CaMg<sub>8</sub>Pd<sub>4</sub>(100) surface [I4/mmm, #139] was studied in r²SCAN, where its γ<sub>surf</sub> equals 0.96 J/m2.
Within r2SCAN+rVV10, Hf<sub>3</sub>Sn(001) surface [Cmcm, #63] is found to have a γ<sub>surf</sub> of 1.82 J/m2.
GdMgPd(10-10) surface [P-62m, #189] was studied in r²SCAN, where its γ<sub>surf</sub> equals 1.11 J/m2.
Within r²SCAN, the (212) surface of TaV3C [Pnma] is found to have a γ<sub>surf</sub> of 3.10 J/m2.
Within r²SCAN, SrHfGeO<sub>5</sub>(100) surface [C2/c, #15] is found to have a γ<sub>surf</sub> of 0.78 J/m2.
The (310) surface of Fe3Co4Al [Im-3m] was studied in r²SCAN, where its γ<sub>surf</sub> equals 2.91 J/m2.
Within r2SCAN+rVV10, Pb<sub>4</sub>SnTeS<sub>4</sub>(10-17) surface [R3m, #160] is found to have a γ<sub>surf</sub> of 0.38 J/m2.
Ta<sub>3</sub>Ru<sub>5</sub>B<sub>2</sub>(210) surface [P4/mbm, #127] was studied in r2SCAN+rVV10, where its γ<sub>surf</sub> equals 3.61 J/m2.
Within r2SCAN+rVV10, SmInS<sub>3</sub>(010) surface [Pmc2<sub>1</sub>, #26] is found to have a γ<sub>surf</sub> of 0.55 J/m2.
The (331) surface of Pd6CuSb [Fm-3m] was studied in r²SCAN, where its γ<sub>surf</sub> equals 1.46 J/m2.
Within r²SCAN, PdCu<sub>5</sub>Ga<sub>2</sub>(041) surface [Pbam, #55] is found to have a γ<sub>surf</sub> of 1.25 J/m2.
SrLaAuSi<sub>3</sub>(110) surface [Fmmm, #69] was studied in r²SCAN, where its γ<sub>surf</sub> equals 1.00 J/m2.
Within r²SCAN, the (211) surface of WCr2 [I4/mmm] is found to have a γ<sub>surf</sub> of 3.29 J/m2.
K<sub>3</sub>PdHg<sub>2</sub>(001) surface [Pnma, #62] was studied in r²SCAN (remark: perhaps lowered by a distortion), where its γ<sub>surf</sub> equals 0.26 J/m2.
Within r2SCAN+rVV10, TiV<sub>2</sub>O<sub>4</sub>(31-1) surface [C2/m, #12] is found to have a γ<sub>surf</sub> of 1.35 J/m2.
Within r²SCAN, Pr<sub>2</sub>ErSi<sub>2</sub>(102) surface [P4/mbm, #127] is found to have a γ<sub>surf</sub> of 1.36 J/m2.